Relaxed structures from a DFT study of Cu on Al's site in Ga3AlAs4 (P-43m)

They can include metastable forms and reference structures, such as a clean host or a free molecule. Learned potentials proposed many of the starting structures, and made any amorphous part.

A periodic cell (Al5As24CuGa18, charge -2), relaxed in HSE06:
48
Lattice="-5.6712 -5.6712 5.6712 -5.6712 5.6712 5.6712 -5.6712 0 -11.3425" pbc="T T T"
As -7.084 1.405 -7.115
Al -5.669 0.008 -5.695
Ga -8.532 2.847 -5.741
Ga -8.543 -2.861 -5.624
As -9.976 -4.3 -4.301
As -7.081 -1.399 -4.261
As -9.934 1.437 -4.258
Ga -11.299 -2.86 -2.869
Ga -11.414 2.846 -2.854
Ga -5.669 -2.813 -2.823
Ga -8.518 0.013 -2.846
Ga -2.804 0.056 -2.812
As -7.084 -4.247 -1.405
As -9.94 -1.394 -1.409
As -4.227 -1.415 -1.415
As -12.784 1.404 -1.405
As -7.088 1.428 -1.422
As -9.93 4.252 -1.44
Ga -8.509 -2.812 -0.001
Al -11.366 0.009 0.013
Al -5.652 0.009 -0.013
Ga -8.509 2.859 -0.002
As -9.932 -4.247 1.404
As -12.79 -1.416 1.412
As -7.077 -1.394 1.407
As -9.928 1.428 1.42
As -4.231 1.405 1.403
As -7.086 4.25 1.438
Ga -11.347 -2.813 2.821
Ga -2.81 -0.068 2.805
Ga -8.499 0.013 2.844
Ga -14.211 0.057 2.809
Ga -5.715 -2.86 2.865
Ga -5.601 2.846 2.852
As -7.037 -4.3 4.298
As -9.935 -1.4 4.26
As -4.262 -1.425 4.262
As -7.081 1.436 4.257
As -4.311 4.299 4.306
Ga -8.472 -2.862 5.62
Cu -5.672 -5.668 5.67
Al -11.348 0.008 5.694
Al -5.672 -0.004 5.671
Ga -8.484 2.847 5.736
As -7.034 4.297 7.035
As -7.082 -1.426 7.078
As -9.93 1.405 7.111
Ga -8.534 -0.068 8.534

A periodic cell (Al5As24CuGa18, charge -1, net moment 1 μB), relaxed in HSE06:
48
Lattice="-5.6712 -5.6712 5.6712 -5.6712 5.6712 5.6712 -5.6712 0 -11.3425" pbc="T T T"
As -7.108 1.427 -7.093
Al -5.694 0.002 -5.691
Ga -8.534 2.891 -5.717
Cu -11.337 5.666 -5.673
Ga -8.54 -2.893 -5.646
As -9.942 -4.35 -4.256
As -7.105 -1.421 -4.267
As -4.281 1.424 -4.278
As -9.932 1.452 -4.269
Ga -11.31 -2.884 -2.864
Ga -8.522 0.013 -2.853
Ga -2.855 0.022 -2.858
Ga -11.37 2.891 -2.868
Ga -5.675 -2.823 -2.835
As -7.067 -4.244 -1.395
As -9.934 -1.412 -1.425
As -4.256 -1.407 -1.422
As -12.758 1.427 -1.439
As -7.09 1.418 -1.423
As -9.923 4.263 -1.42
Ga -8.511 -2.821 -0.001
Al -11.349 0.014 -0.006
Al -5.672 0.005 0.004
Ga -8.507 2.843 -0.003
As -12.764 -1.405 1.414
As -7.082 -1.422 1.429
As -1.418 -1.305 1.409
As -9.923 1.419 1.421
As -4.26 1.421 1.423
As -7.09 4.262 1.417
Ga -11.344 -2.819 2.829
Ga -5.7 -2.894 2.869
Ga -14.161 0.027 2.852
Ga -8.496 0.011 2.85
Ga -2.871 -0.022 2.86
Ga -5.633 2.885 2.853
As -7.088 -4.358 4.268
As -9.917 -1.417 4.265
As -4.283 -1.449 4.28
As -7.08 1.453 4.257
Ga -8.479 -2.886 5.64
Al -11.326 0.008 5.688
Al -5.674 0.01 5.668
Ga -8.48 2.891 5.699
As -7.057 -1.449 7.057
As -9.902 1.429 7.092
Ga -8.475 -0.035 8.476
As -9.935 -1.314 9.925

A periodic cell (Al5As24CuGa18, charge +2, net moment 2 μB), relaxed in HSE06:
48
Lattice="-5.6712 -5.6712 5.6712 -5.6712 5.6712 5.6712 -5.6712 0 -11.3425" pbc="T T T"
As -7.099 -1.326 -9.903
As -7.113 1.44 -7.068
Ga -8.514 -2.868 -5.712
Al -5.698 -0.007 -5.663
Ga -8.514 2.884 -5.633
As -9.936 -4.35 -4.255
As -7.118 -1.446 -4.258
As -9.919 1.43 -4.26
As -4.272 1.422 -4.266
Ga -11.371 -2.871 -2.851
Ga -14.132 0.03 -2.879
Ga -2.878 -0.025 -2.87
Ga -11.277 2.887 -2.852
Ga -8.505 -0.005 -2.841
Ga -5.667 2.824 -2.827
As -12.742 1.442 -1.454
As -9.917 -1.443 -1.441
As -4.287 -1.4 -1.422
As -15.58 -1.32 -1.401
As -7.088 1.405 -1.416
As -9.916 4.276 -1.39
Ga -8.51 -2.848 -0.005
Al -11.323 0.003 -0.026
Al -5.688 0.003 0.027
Ga -8.501 2.817 -0.001
As -12.723 -1.402 1.418
As -7.101 -1.44 1.432
As -9.921 1.412 1.414
As -4.276 1.446 1.448
As -7.093 4.283 1.399
Ga -5.657 -2.864 2.838
Ga -8.51 -0.003 2.836
Ga -11.345 2.824 2.824
Ga -14.137 -0.041 2.861
Ga -2.877 0.042 2.876
Ga -5.721 2.892 2.851
As -7.099 -4.329 4.267
As -9.91 -1.43 4.252
As -4.281 -1.439 4.267
As -12.752 1.421 4.254
As -7.089 1.437 4.26
Ga -8.484 2.896 5.629
Ga -8.513 -2.855 5.69
Al -11.318 0.002 5.659
Al -5.673 0.019 5.672
Cu -5.683 5.664 5.662
As -7.073 -1.436 7.068
As -9.904 1.442 7.078

A periodic cell (Al5As24CuGa18, charge +4), relaxed in HSE06:
48
Lattice="-5.6712 -5.6712 5.6712 -5.6712 5.6712 5.6712 -5.6712 0 -11.3425" pbc="T T T"
As -7.11 1.43 -7.072
Ga -8.492 -2.84 -5.717
Al -5.698 -0.012 -5.653
Ga -8.515 2.859 -5.613
As -9.918 -4.341 -4.281
As -9.923 1.415 -4.254
As -4.275 1.425 -4.258
As -7.113 -1.432 -4.246
Ga -11.385 -2.869 -2.851
Ga -2.9 -0.052 -2.867
Ga -11.264 2.881 -2.858
Ga -8.499 -0.019 -2.82
Ga -5.678 2.806 -2.822
As -12.745 1.446 -1.453
As -7.089 -4.244 -1.422
As -9.91 -1.454 -1.438
As -4.308 -1.399 -1.413
As -15.597 -1.332 -1.381
As -7.094 1.413 -1.405
As -9.926 4.286 -1.393
Ga -8.517 -2.869 -0.003
Al -11.327 -0.006 -0.04
Al -5.707 -0.004 0.038
Cu -0.017 0.012 0.007
Ga -8.514 2.812 -0.005
As -7.115 -1.454 1.435
As -12.722 -1.401 1.409
As -1.449 -1.353 1.402
As -9.926 1.414 1.408
As -7.105 4.289 1.398
As -4.288 1.448 1.456
Ga -5.649 -2.865 2.84
Ga -8.53 -0.027 2.818
Ga -11.352 2.805 2.819
Ga -14.13 -0.062 2.863
Ga -2.877 0.051 2.862
Ga -5.762 2.886 2.858
As -9.922 -1.433 4.243
As -7.109 1.414 4.25
As -7.111 -4.341 4.284
As -4.277 -1.439 4.259
Al -11.334 -0.009 5.648
Ga -8.511 2.861 5.606
Ga -8.537 -2.842 5.711
Al -5.681 0.009 5.672
As -7.088 -1.435 7.084
As -9.926 1.429 7.077
Ga -8.482 0.054 8.477

A periodic cell (Al5As24CuGa18, charge +3, net moment 1 μB), relaxed in HSE06:
48
Lattice="-5.6712 -5.6712 5.6712 -5.6712 5.6712 5.6712 -5.6712 0 -11.3425" pbc="T T T"
Ga -8.551 0.051 -8.457
As -7.102 1.446 -7.067
Ga -8.498 -2.848 -5.713
Al -11.34 0.027 -5.666
Al -5.689 0 -5.655
Cu -11.341 5.633 -5.67
Ga -8.502 2.881 -5.628
As -9.93 -4.319 -4.274
As -12.738 -1.421 -4.27
As -7.111 -1.427 -4.254
As -9.915 1.445 -4.259
Ga -11.373 -2.864 -2.852
Ga -14.125 0.041 -2.885
Ga -2.873 -0.042 -2.856
Ga -11.272 2.896 -2.858
Ga -8.497 -0.001 -2.829
Ga -5.665 2.829 -2.822
As -12.744 1.457 -1.459
As -7.084 -4.236 -1.422
As -9.911 -1.435 -1.435
As -4.294 -1.394 -1.415
As -15.568 -1.301 -1.402
As -7.08 1.417 -1.406
As -9.915 4.29 -1.393
Ga -8.507 -2.847 0
Al -11.326 0.015 -0.034
Al -5.683 0.01 0.039
Ga -8.501 2.822 -0.001
As -9.93 -4.24 1.421
As -12.715 -1.391 1.415
As -7.095 -1.44 1.444
As -1.452 -1.306 1.425
As -9.919 1.419 1.412
As -7.088 4.293 1.401
As -4.271 1.457 1.46
Ga -8.509 -0.003 2.834
Ga -11.343 2.827 2.822
Ga -5.637 -2.868 2.855
Ga -14.135 -0.045 2.855
Ga -5.727 2.892 2.854
As -7.096 -4.318 4.294
As -9.906 -1.419 4.256
As -4.276 -1.423 4.274
As -7.089 1.445 4.262
Ga -8.495 2.887 5.625
Ga -8.515 -2.845 5.708
Al -11.321 0.008 5.657
As -9.905 1.447 7.08

A periodic cell (Al5As24CuGa18), relaxed in HSE06:
48
Lattice="-5.6712 -5.6712 5.6712 -5.6712 5.6712 5.6712 -5.6712 0 -11.3425" pbc="T T T"
As -7.145 1.44 -7.074
Ga -8.549 -2.925 -5.672
Al -5.727 -0.008 -5.684
Ga -8.544 2.927 -5.678
As -7.135 -1.452 -4.272
As -4.302 1.415 -4.285
As -9.942 1.461 -4.272
As -9.924 -4.416 -4.233
Ga -11.338 -2.923 -2.866
Ga -14.106 -0.013 -2.905
Ga -8.532 0.003 -2.86
Ga -2.899 -0.009 -2.891
Ga -11.344 2.92 -2.87
Ga -5.688 -2.838 -2.841
Ga -5.674 2.836 -2.831
As -12.743 1.434 -1.459
As -9.937 -1.444 -1.444
As -4.287 -1.405 -1.429
As -7.101 1.399 -1.423
As -9.928 4.265 -1.396
Ga -8.518 -2.838 0
Al -11.338 0.004 -0.019
Al -5.693 -0.003 0.021
Ga -8.513 2.82 -0.001
As -12.744 -1.403 1.426
As -7.095 -1.448 1.447
As -1.453 -1.25 1.445
As -9.925 1.403 1.424
As -7.103 4.267 1.399
As -4.291 1.436 1.451
Ga -5.692 -2.926 2.866
Ga -14.132 -0.011 2.891
Ga -8.499 0.003 2.859
Ga -2.925 0.003 2.901
Ga -5.679 2.92 2.863
As -7.116 -4.415 4.243
As -4.311 -1.473 4.295
As -9.904 -1.444 4.272
As -12.734 1.418 4.284
As -7.085 1.462 4.267
Ga -8.487 -2.92 5.659
Al -11.309 -0.001 5.684
Al -5.682 0.016 5.672
Ga -8.48 2.928 5.672
Cu -5.678 5.658 5.668
As -7.049 -1.476 7.043
As -9.882 1.44 7.078
As -9.908 -1.255 9.904

A periodic cell (Al5As24CuGa18, charge +1, net moment 1 μB), relaxed in HSE06:
48
Lattice="-5.6712 -5.6712 5.6712 -5.6712 5.6712 5.6712 -5.6712 0 -11.3425" pbc="T T T"
As -7.123 1.432 -7.069
Ga -8.531 -2.888 -5.696
Al -5.704 -0.008 -5.666
Ga -8.524 2.902 -5.669
As -9.953 -4.355 -4.274
As -7.128 -1.446 -4.267
As -4.271 1.414 -4.257
As -9.932 1.457 -4.269
Ga -11.368 -2.894 -2.861
Ga -8.523 0.001 -2.851
Ga -2.873 -0.037 -2.858
Ga -11.324 2.903 -2.865
Ga -5.673 2.83 -2.827
As -12.753 1.438 -1.462
As -7.092 -4.255 -1.417
As -9.934 -1.445 -1.443
As -4.296 -1.411 -1.423
As -15.567 -1.279 -1.434
As -7.097 1.401 -1.416
As -9.928 4.266 -1.398
Ga -8.518 -2.841 -0.001
Al -11.343 0.004 -0.027
Al -5.693 -0.002 0.027
Ga -8.512 2.818 0
As -12.738 -1.409 1.42
As -7.099 -1.449 1.449
As -1.48 -1.284 1.447
As -9.932 1.402 1.416
As -7.095 4.27 1.399
As -4.287 1.436 1.455
Ga -11.359 2.827 2.825
Ga -5.662 -2.9 2.861
Ga -14.158 -0.035 2.853
Ga -8.509 0.002 2.851
Ga -2.915 0.017 2.902
Ga -5.695 2.902 2.856
As -7.097 -4.355 4.283
As -9.907 -1.439 4.267
As -4.303 -1.446 4.289
As -7.089 1.455 4.263
Ga -8.505 -2.885 5.691
Al -11.326 0.002 5.665
Al -5.678 0.027 5.672
Ga -8.499 2.9 5.653
Cu -5.682 5.561 5.67
As -7.056 -1.446 7.047
As -9.899 1.431 7.079
Ga -8.444 -0.004 8.439

A periodic cell (Al5As24CuGa18, charge +1, net moment 3 μB), relaxed in DD-RSH-CAM with forces of up to 0.14 eV/Å left:
48
Lattice="-5.6712 -5.6712 5.6712 -5.6712 5.6712 5.6712 -5.6712 0 -11.3425" pbc="T T T"
As -7.099 1.423 -7.082
Ga -8.51 -2.836 -5.69
Al -5.684 -0.003 -5.667
Ga -8.523 2.846 -5.65
As -9.946 -4.279 -4.277
As -7.097 -1.42 -4.255
As -9.93 1.408 -4.256
As -4.265 1.412 -4.254
Ga -11.366 -2.843 -2.844
Ga -8.509 -0.008 -2.832
Ga -2.851 -0.019 -2.833
Ga -11.317 2.848 -2.846
Ga -5.678 2.825 -2.83
As -9.929 -1.426 -1.418
As -4.283 -1.412 -1.413
As -12.764 1.425 -1.43
As -7.091 1.406 -1.409
As -9.932 4.266 -1.406
Ga -8.516 -2.847 -0.002
Al -11.351 -0.002 -0.014
Al -5.682 0.001 0.016
Cu -0.013 -0.004 0.005
Ga -8.515 2.825 -0.002
As -12.749 -1.415 1.414
As -7.1 -1.427 1.417
As -1.42 -1.402 1.403
As -9.938 1.407 1.408
As -4.266 1.428 1.433
As -7.099 4.267 1.406
Ga -5.663 -2.841 2.838
Ga -14.18 -0.021 2.831
Ga -8.522 -0.01 2.829
Ga -2.844 0.011 2.838
Ga -11.353 2.825 2.829
Ga -5.715 2.849 2.845
As -7.081 -4.28 4.272
As -9.932 -1.422 4.253
As -4.267 -1.419 4.259
As -12.767 1.413 4.251
As -7.101 1.406 4.256
Ga -8.51 2.844 5.645
Ga -8.516 -2.839 5.685
Al -11.348 -0.005 5.663
Al -5.681 0.003 5.673
As -7.096 -1.418 7.086
As -9.935 1.419 7.082
Ga -8.515 0.014 8.502
As -9.95 -1.389 9.945

A periodic cell (Al5As24CuGa18, net moment 2 μB), relaxed in DD-RSH-CAM with forces of up to 0.15 eV/Å left:
48
Lattice="-5.6712 -5.6712 5.6712 -5.6712 5.6712 5.6712 -5.6712 0 -11.3425" pbc="T T T"
As -7.089 1.413 -7.083
Ga -8.513 -2.855 -5.69
Al -5.671 -0.002 -5.674
Ga -8.512 2.866 -5.703
As -9.946 -4.293 -4.292
As -7.098 -1.418 -4.266
As -9.927 1.449 -4.267
As -4.255 1.415 -4.251
Ga -11.353 -2.866 -2.861
Ga -11.357 2.885 -2.871
Ga -5.676 -2.833 -2.842
Ga -8.516 0.009 -2.847
Ga -2.836 -0.014 -2.823
As -7.093 -4.254 -1.422
As -9.933 -1.422 -1.428
As -4.272 -1.418 -1.412
As -15.568 -1.325 -1.408
As -12.753 1.425 -1.447
As -7.083 1.408 -1.412
As -9.927 4.258 -1.416
Ga -8.51 -2.832 -0.001
Al -11.35 0.009 -0.016
Al -5.67 0.002 0.015
Ga -8.504 2.835 -0.001
As -12.746 -1.417 1.406
As -7.084 -1.428 1.432
As -1.45 -1.319 1.414
As -9.929 1.409 1.41
As -4.267 1.423 1.436
As -7.083 4.262 1.419
Ga -11.34 -2.83 2.838
Ga -14.179 -0.017 2.82
Ga -8.5 0.01 2.846
Ga -5.664 -2.873 2.864
Ga -2.871 -0.009 2.867
Ga -5.646 2.883 2.864
As -7.084 -4.294 4.307
As -9.925 -1.409 4.264
As -4.283 -1.42 4.28
As -7.081 1.449 4.261
Ga -8.511 -2.848 5.68
Al -11.345 0.006 5.675
Al -5.672 0.025 5.671
Ga -8.497 2.87 5.689
Cu -5.67 5.595 5.665
As -7.061 -1.42 7.057
As -9.919 1.417 7.086
Ga -8.475 -0.023 8.473

A periodic cell (Al5As24CuGa18, net moment 2 μB), relaxed in DD-RSH-CAM with forces of up to 0.19 eV/Å left:
48
Lattice="-5.6712 -5.6712 5.6712 -5.6712 5.6712 5.6712 -5.6712 0 -11.3425" pbc="T T T"
Ga -8.534 -0.01 -8.477
As -7.084 1.411 -7.082
Ga -8.51 -2.844 -5.679
Al -5.665 0.002 -5.676
Ga -8.515 2.849 -5.708
As -7.087 -1.406 -4.264
As -9.934 1.446 -4.263
As -9.918 -4.244 -4.249
Ga -11.349 -2.844 -2.846
Ga -5.672 -2.826 -2.834
Ga -8.515 0.013 -2.85
Ga -2.829 -0.001 -2.832
Ga -11.378 2.855 -2.848
As -7.09 -4.249 -1.414
As -15.564 -1.37 -1.444
As -9.932 -1.401 -1.418
As -4.255 -1.41 -1.413
As -12.76 1.41 -1.426
As -7.083 1.418 -1.417
As -9.933 4.251 -1.416
Ga -8.507 -2.82 0
Al -11.354 0.006 -0.003
Al -5.669 0.003 -0.002
Ga -8.509 2.831 0
As -9.927 -4.248 1.411
As -12.759 -1.416 1.405
As -7.083 -1.401 1.42
As -1.452 -1.369 1.443
As -9.936 1.415 1.414
As -4.257 1.408 1.413
As -7.084 4.254 1.418
Ga -5.684 -2.854 2.849
Ga -11.342 -2.829 2.832
Ga -14.181 -0.019 2.833
Ga -8.504 0.012 2.848
Ga -5.639 2.851 2.841
As -7.078 -4.267 4.274
As -9.932 -1.405 4.263
As -4.28 -1.418 4.27
As -7.08 1.446 4.261
Ga -8.502 -2.85 5.661
Al -11.346 0.001 5.681
Al -5.668 0.017 5.666
Ga -8.5 2.853 5.702
Cu -5.675 5.573 5.673
As -7.065 -1.413 7.055
As -9.931 1.417 7.085
Ga -8.481 -0.014 8.472

A periodic cell (Al5As24CuGa18, charge -2), relaxed in DD-RSH-CAM:
48
Lattice="-5.6712 -5.6712 5.6712 -5.6712 5.6712 5.6712 -5.6712 0 -11.3425" pbc="T T T"
As -7.081 1.401 -7.114
Al -5.667 0.007 -5.698
Ga -8.529 2.844 -5.743
Ga -8.539 -2.857 -5.623
As -9.969 -4.292 -4.294
As -7.075 -1.394 -4.263
As -9.936 1.436 -4.26
Ga -11.298 -2.856 -2.865
Ga -11.416 2.842 -2.851
Ga -5.669 -2.814 -2.824
Ga -8.518 0.012 -2.846
Ga -2.808 0.058 -2.816
As -7.079 -4.249 -1.4
As -9.942 -1.389 -1.403
As -4.227 -1.414 -1.414
As -12.783 1.4 -1.4
As -7.086 1.425 -1.42
As -9.93 4.252 -1.439
Ga -8.509 -2.812 -0.001
Al -11.367 0.009 0.017
Al -5.65 0.009 -0.017
Ga -8.509 2.857 -0.002
As -9.937 -4.249 1.399
As -12.789 -1.416 1.412
As -7.074 -1.388 1.401
As -9.93 1.425 1.418
As -4.232 1.4 1.398
As -7.085 4.25 1.437
Ga -11.347 -2.814 2.822
Ga -2.813 -0.07 2.808
Ga -8.499 0.012 2.844
Ga -14.207 0.059 2.813
Ga -5.6 2.842 2.849
Ga -5.716 -2.855 2.86
As -7.043 -4.293 4.29
As -9.941 -1.395 4.262
As -4.266 -1.423 4.266
As -7.08 1.435 4.258
As -4.306 4.292 4.301
Ga -8.475 -2.858 5.618
Cu -5.672 -5.666 5.671
Al -11.35 0.006 5.697
Al -5.672 -0.001 5.671
Ga -8.487 2.844 5.737
As -7.039 4.29 7.04
As -7.077 -1.423 7.074
As -9.934 1.401 7.111
Ga -8.531 -0.07 8.532

A periodic cell (Al5As24CuGa18, charge -1, net moment 1 μB), relaxed in DD-RSH-CAM with forces of up to 0.10 eV/Å left:
48
Lattice="-5.6712 -5.6712 5.6712 -5.6712 5.6712 5.6712 -5.6712 0 -11.3425" pbc="T T T"
As -7.1 1.421 -7.093
Al -5.689 0.003 -5.691
Ga -8.523 2.87 -5.708
Ga -8.524 -2.871 -5.647
As -7.092 -1.411 -4.264
As -9.936 1.443 -4.264
As -4.283 1.426 -4.283
As -9.914 -4.309 -4.24
Ga -11.312 -2.867 -2.853
Ga -8.518 0.013 -2.851
Ga -2.86 0.021 -2.863
Ga -11.378 2.87 -2.854
Ga -5.673 -2.823 -2.834
As -7.066 -4.243 -1.393
As -9.933 -1.403 -1.419
As -4.257 -1.408 -1.418
As -12.753 1.415 -1.422
As -7.089 1.417 -1.421
As -9.929 4.258 -1.417
Ga -8.509 -2.817 -0.001
Cu -17.01 0.001 -0.002
Al -11.346 0.009 0
Al -5.67 0.008 -0.002
Ga -8.509 2.84 -0.003
As -12.76 -1.407 1.414
As -7.082 -1.405 1.415
As -1.427 -1.349 1.424
As -9.926 1.417 1.419
As -4.259 1.416 1.417
As -7.091 4.259 1.414
Ga -11.344 -2.822 2.83
Ga -8.498 0.01 2.847
Ga -5.638 2.868 2.844
Ga -5.703 -2.869 2.851
Ga -14.158 0.019 2.859
Ga -2.868 -0.025 2.859
As -7.101 -4.314 4.24
As -9.928 -1.408 4.262
As -4.285 -1.44 4.281
As -7.083 1.444 4.259
Ga -8.491 -2.871 5.636
Al -11.334 0.005 5.687
Al -5.676 0.011 5.669
Ga -8.492 2.872 5.703
As -7.062 -1.443 7.057
As -9.918 1.422 7.087
Ga -8.475 -0.023 8.474
As -9.913 -1.355 9.908

A periodic cell (Al5As24CuGa18, charge +2, net moment 2 μB), relaxed in DD-RSH-CAM with forces of up to 0.11 eV/Å left:
48
Lattice="-5.6712 -5.6712 5.6712 -5.6712 5.6712 5.6712 -5.6712 0 -11.3425" pbc="T T T"
As -7.091 -1.381 -9.867
Ga -8.533 0.034 -8.473
As -7.107 1.426 -7.066
Ga -8.512 -2.855 -5.737
Al -5.686 -0.009 -5.662
Ga -8.504 2.858 -5.63
As -9.912 -4.299 -4.25
As -7.112 -1.444 -4.265
As -9.92 1.42 -4.256
As -4.271 1.421 -4.268
Ga -11.393 -2.866 -2.857
Ga -14.141 0.035 -2.867
Ga -2.862 -0.013 -2.855
Ga -8.506 -0.012 -2.847
Ga -5.665 2.82 -2.826
Ga -11.28 2.858 -2.831
As -7.093 -4.253 -1.422
As -15.547 -1.357 -1.399
As -9.925 -1.438 -1.445
As -4.277 -1.401 -1.417
As -12.735 1.424 -1.443
As -7.087 1.402 -1.418
As -9.918 4.261 -1.381
Ga -8.515 -2.845 -0.007
Al -11.328 -0.007 -0.013
Al -5.681 0.007 0.017
Cu -0.031 -0.006 -0.023
Ga -8.494 2.817 0.01
As -12.726 -1.409 1.421
As -7.101 -1.418 1.41
As -9.929 1.413 1.41
As -4.268 1.437 1.436
As -7.087 4.282 1.411
Ga -5.659 -2.831 2.816
Ga -8.512 0 2.834
Ga -11.344 2.829 2.829
Ga -14.159 -0.06 2.852
Ga -5.714 2.876 2.858
As -7.098 -4.245 4.243
As -9.924 -1.415 4.251
As -4.285 -1.417 4.26
As -7.089 1.434 4.267
Ga -8.487 2.881 5.646
Ga -8.521 -2.833 5.684
Al -11.329 -0.002 5.66
Al -5.673 0.022 5.672
As -7.081 -1.415 7.064
As -9.925 1.429 7.074

A periodic cell (Al5As24CuGa18, charge +4), relaxed in DD-RSH-CAM:
48
Lattice="-5.6712 -5.6712 5.6712 -5.6712 5.6712 5.6712 -5.6712 0 -11.3425" pbc="T T T"
As -7.107 1.418 -7.073
Ga -8.484 -2.84 -5.72
Al -5.688 -0.013 -5.659
Ga -8.509 2.859 -5.615
As -9.889 -4.32 -4.266
As -7.106 -1.421 -4.257
As -9.921 1.419 -4.257
As -4.277 1.425 -4.265
Ga -11.385 -2.872 -2.851
Ga -2.902 -0.053 -2.866
Ga -14.139 0.05 -2.87
Ga -11.26 2.887 -2.861
Ga -8.502 -0.016 -2.828
Ga -5.672 2.805 -2.82
As -12.734 1.441 -1.452
As -7.081 -4.246 -1.415
As -9.913 -1.447 -1.437
As -4.315 -1.398 -1.414
As -15.572 -1.346 -1.403
As -7.093 1.41 -1.406
As -9.919 4.285 -1.394
Ga -8.516 -2.866 -0.005
Al -11.325 -0.009 -0.034
Al -5.712 -0.005 0.034
Cu -0.021 0.01 0.011
Ga -8.513 2.811 -0.004
As -7.112 -1.452 1.433
As -12.717 -1.402 1.414
As -1.484 -1.375 1.429
As -9.928 1.413 1.407
As -7.108 4.289 1.397
As -4.298 1.443 1.456
Ga -5.647 -2.869 2.841
Ga -8.523 -0.023 2.823
Ga -11.358 2.807 2.814
Ga -14.126 -0.06 2.863
Ga -2.893 0.048 2.871
Ga -5.767 2.89 2.86
As -9.924 -1.423 4.247
As -7.138 -4.318 4.264
As -4.29 -1.438 4.274
As -7.109 1.417 4.257
Ga -8.522 2.859 5.607
Ga -8.541 -2.844 5.714
Al -11.339 -0.015 5.65
Al -5.681 0.02 5.675
As -7.079 -1.434 7.074
As -9.93 1.414 7.076

A periodic cell (Al5As24CuGa18, charge +3, net moment 1 μB), relaxed in DD-RSH-CAM:
48
Lattice="-5.6712 -5.6712 5.6712 -5.6712 5.6712 5.6712 -5.6712 0 -11.3425" pbc="T T T"
As -7.096 1.436 -7.065
Ga -8.493 -2.845 -5.721
Al -11.342 0.036 -5.665
Al -5.682 -0.004 -5.658
Cu -11.34 5.634 -5.671
Ga -8.497 2.878 -5.633
As -9.9 -4.296 -4.256
As -12.729 -1.415 -4.275
As -7.105 -1.423 -4.261
As -9.916 1.447 -4.262
Ga -11.373 -2.865 -2.852
Ga -14.118 0.045 -2.887
Ga -2.874 -0.045 -2.855
Ga -11.272 2.9 -2.86
Ga -8.499 0.001 -2.838
Ga -5.663 2.828 -2.82
As -12.731 1.45 -1.454
As -7.082 -4.237 -1.414
As -9.914 -1.426 -1.435
As -4.3 -1.396 -1.416
As -15.544 -1.318 -1.422
As -7.078 1.412 -1.405
As -9.913 4.286 -1.389
Ga -8.51 -2.845 0
Al -11.324 0.011 -0.025
Al -5.686 0.005 0.035
Ga -8.498 2.822 0
As -9.934 -4.242 1.417
As -12.714 -1.392 1.418
As -7.095 -1.436 1.443
As -1.476 -1.328 1.441
As -9.921 1.419 1.41
As -7.088 4.293 1.401
As -4.281 1.451 1.455
Ga -8.506 0 2.84
Ga -11.347 2.825 2.822
Ga -5.633 -2.867 2.856
Ga -14.135 -0.048 2.858
Ga -2.886 0.053 2.886
Ga -5.725 2.895 2.857
As -7.122 -4.297 4.273
As -9.909 -1.414 4.261
As -4.284 -1.415 4.282
As -7.089 1.448 4.265
Ga -8.503 2.884 5.627
Ga -8.517 -2.841 5.713
Al -11.328 0.003 5.656
As -9.913 1.434 7.077

A periodic cell (Al5As24CuGa18), relaxed in DD-RSH-CAM:
48
Lattice="-5.6712 -5.6712 5.6712 -5.6712 5.6712 5.6712 -5.6712 0 -11.3425" pbc="T T T"
As -7.143 1.437 -7.071
Ga -8.547 -2.925 -5.671
Al -5.728 -0.009 -5.686
Ga -8.543 2.928 -5.679
As -7.132 -1.449 -4.275
As -4.31 1.414 -4.292
As -9.944 1.46 -4.274
As -9.918 -4.414 -4.228
Ga -11.336 -2.923 -2.864
Ga -14.099 -0.015 -2.91
Ga -8.533 0.003 -2.861
Ga -2.905 -0.008 -2.897
Ga -11.344 2.92 -2.869
Ga -5.688 -2.838 -2.842
Ga -5.674 2.836 -2.829
As -12.739 1.431 -1.456
As -9.94 -1.44 -1.44
As -4.29 -1.403 -1.427
As -7.099 1.395 -1.421
As -9.93 4.267 -1.393
Ga -8.519 -2.837 0
Al -11.338 0.003 -0.018
Al -5.693 -0.003 0.021
Ga -8.513 2.818 -0.001
As -12.74 -1.401 1.425
As -7.092 -1.444 1.443
As -9.928 1.399 1.423
As -4.295 1.433 1.447
As -7.101 4.269 1.396
As -1.46 -1.252 1.452
Ga -5.694 -2.926 2.863
Ga -14.126 -0.011 2.896
Ga -8.498 0.003 2.86
Ga -2.932 0.003 2.907
Ga -5.678 2.921 2.862
As -7.121 -4.413 4.237
As -4.318 -1.473 4.301
As -9.906 -1.44 4.275
As -12.727 1.417 4.291
As -7.083 1.461 4.269
Ga -8.488 -2.92 5.658
Al -11.308 -0.002 5.687
Al -5.681 0.02 5.671
Ga -8.481 2.928 5.672
Cu -5.679 5.658 5.67
As -7.042 -1.477 7.036
As -9.883 1.437 7.076
As -9.902 -1.255 9.898

A periodic cell (Al5As24CuGa18), relaxed in DD-RSH-CAM with forces of up to 0.18 eV/Å left:
48
Lattice="-5.6712 -5.6712 5.6712 -5.6712 5.6712 5.6712 -5.6712 0 -11.3425" pbc="T T T"
As -7.117 1.423 -7.078
Ga -8.535 -2.891 -5.669
Al -5.71 -0.01 -5.689
Ga -8.528 2.891 -5.694
As -7.113 -1.435 -4.27
As -9.938 1.444 -4.274
As -4.303 1.415 -4.289
As -9.9 -4.336 -4.2
Ga -14.122 -0.017 -2.889
Ga -8.53 0.001 -2.858
Ga -2.89 -0.003 -2.89
Ga -11.335 -2.881 -2.848
Ga -5.684 -2.839 -2.839
Ga -5.676 2.838 -2.834
Ga -11.345 2.875 -2.849
As -9.941 -1.42 -1.422
As -4.277 -1.41 -1.427
As -12.751 1.415 -1.431
As -7.1 1.402 -1.425
As -9.931 4.255 -1.401
Ga -8.52 -2.833 0
Al -11.339 0.004 0.002
Al -5.689 -0.003 0
Cu -0.008 -0.003 -0.003
Ga -8.509 2.823 0.001
As -12.754 -1.41 1.418
As -7.093 -1.423 1.421
As -9.925 1.407 1.424
As -4.286 1.42 1.417
As -7.093 4.257 1.41
As -1.479 -1.348 1.477
Ga -5.706 -2.888 2.848
Ga -5.657 2.885 2.849
Ga -14.135 -0.012 2.889
Ga -8.502 0.001 2.856
Ga -2.913 0.011 2.889
As -7.138 -4.341 4.222
As -4.309 -1.456 4.288
As -9.927 -1.423 4.272
As -12.735 1.42 4.288
As -7.081 1.449 4.262
Ga -8.501 -2.885 5.647
Al -11.326 -0.002 5.688
Al -5.682 0.017 5.671
Ga -8.499 2.885 5.672
As -7.057 -1.456 7.045
As -9.911 1.423 7.089
As -9.898 -1.327 9.897
